(101) face of α-cristobalite (SiO₂) bearing 4.9 single silanols (≡Si–OH) per square nanometre, reaction O-H* + GaCl3 → O-GaCl2* + HCl (first ligand exchange), simulation cell of area 1.63 nm² / HSE06-D3(BJ)//r²SCAN+rVV10 with a CCSD(T) cluster correction (remark: not checked against measurements) / adsorption energy before reaction (negative if bound) -1.33 eV / reaction energy (from the separated reactants to the separated products) -0.67 eV / reaction energy (from the separated reactants to the adsorbed products, before desorption) -1.01 eV / desorption energy of the gaseous product 0.34 eV
Ge(111), with one F on each top Ge atom, etch step Cl2(g) → Cl (on its neighbour Ge) + Cl (on the site's own Ge), with the surface's Ge-Ge (the named bond) parted (the first reaction of Cl2 near the Ge-Ge back bond of (*Ge)2GeF2; once the site has reacted with 1 F2), 1.25 nm² cell / r²SCAN+rVV10 (remark: not checked against measurements; an adsorbed atom starts beneath the surface) / adsorption energy before reaction (negative if bound) -0.26 eV / reaction energy (from the separated reactants to the product) -1.70 eV